crystal, space group, functional, remark, magnetic moment per atom [μB per atom]
Al2Ru3Sc, Cmmm, DFT-r2SCAN, the magnetic order is undecided, 0.1
Sn3S, Pmm2, r²SCAN+rVV10, -, 0.0